tetragonal Cr3O4 (trichromium tetroxide) (#141), double counting: following, kelvin: 600 by PBEsol+DMFT at 600 K, paramagnetic -> gap of the paramagnet by DMFT 2.0 eV, paramagnet's largest lasting local moment along one axis by DMFT 3.90 μB, largest instantaneous local moment along one axis by DMFT 3.93 μB
monoclinic ScCr3As3 (#12) by r²SCAN+rVV10 (remark: the magnetic order is undecided) -> net moment 0.64 μB per atom
Ti2AsF (R-3m) by r²SCAN+U -> largest atomic moment 1.03 μB, magnetisation 0.00 T, lead of parallel spins over the best other order -280.8 meV per magnetic atom
YMo4N5 (P2/c) by r2SCAN -> density 7.40 g/cm³, energy above competing phases 115 meV/atom, cohesive energy 5.80 eV/atom, states at Fermi level 0.25 per eV per atom
tetragonal NbFe2Rh3 (#115) by r2SCAN -> density 10.37 g/cm³, energy above competing phases 44 meV/atom, cohesive energy 5.69 eV/atom, states at Fermi level 0.59 per eV per atom
rhombohedral Ni2Ir2S5 (#166) by r²SCAN+rVV10 -> net moment 0.10 μB per atom
Al4SiC2 (P63/mmc) by r2SCAN -> net moment 0.00 μB per atom
rhombohedral BaNiAlSi2 (#166) by r2SCAN -> density 4.62 g/cm³, energy above competing phases 17 meV/atom, cohesive energy 4.46 eV/atom, states at Fermi level 0.40 per eV per atom
cubic CsK2As (#225) by r2SCAN -> net moment 0.00 μB per atom
trigonal Rb2K2TiSiF12 (#164) by derived from DFT (r²SCAN) -> band gap of the r2SCAN run from which G0W0 starts 5.21 eV
trigonal In3C2 (#150) by r2SCAN -> volume 21.0 Å³ per atom
orthorhombic Ca3IrO5 (#51) by r²SCAN+rVV10 -> largest atomic moment 0.47 μB, magnetisation 0.00 T, lead of parallel spins over the best other order -6 meV per magnetic atom